crystal & symmetry & theory & E_form [eV/atom] \\
\hline
AuYF6 & P21/c & DFT-r2SCAN & -2.81 \\
In2Co3P4 & P-4m2 & r²SCAN+rVV10 & -0.13 \\
GeSi2Se6 & Fdd2 & r²SCAN+rVV10 & -0.43 \\
Mo3VMgN6 & P6322 & DFT-PBEsol & -0.85 \\